First-principles data

Formula & Case & Method & Remark & Binding energy (positive if bound) relative to interstitial F 7.0 Å into the amorphous InGaZnO4 (Fermi level at the VBM of amorphous InGaZnO4) [eV] \\
\hline
W_Ga with an additional F near the a-SiO$_{2}$/a-InGaZnO$_{4}$ interface, model 2 & 2.5 Å into the amorphous InGaZnO4 from interface 1 & HSE06 & one site in one model; includes a wider rearrangement of the stack; a lower state of another sort isn't counted; not checked against measurements & 1.01 \\